MACE-MPA-0+D3(BJ) (machine-learned potential) gives Sc3CuSiS7 (No. 173) a volume of 17.7 Å³/atom.